| compound | space group | functional | shear modulus (Hill average) [GPa] | Young's modulus (Hill average) [GPa] | elastic constant C11 [GPa] | elastic constant C12 [GPa] | elastic constant C44 [GPa] | Poisson's ratio (Hill average) |
|---|---|---|---|---|---|---|---|---|
| HfRuIrAl | #216 | PBEsol | 124.7 | 317.6 | 404.5 | 149.1 | 122.7 | 0.274 |